DFT results

- TiSnNbSe6 (Cm): MACE-MPA-0 (machine-learned potential) (remark: doubtful: it includes the strain energy of another functional's geometry) energy of formation -0.7 eV per atom
- CdZnO2 (R-3m, No. 166): MACE-MPA-0 (machine-learned potential) energy of formation -1.3 eV per atom
- HfZr2GeSe8 (Pmm2, No. 25): RPBE (remark: doubtful: it includes the strain energy of another functional's geometry) energy of formation -0.9 eV per atom
- gamma-Ge3N4 (Fd-3m): r2SCAN (remark: doubtful: it includes the strain energy of another functional's geometry) energy of formation -0.1 eV per atom [expt.: Ge3N4 (phase not stated): formation enthalpy -15.1 kcal/mol (298 K)]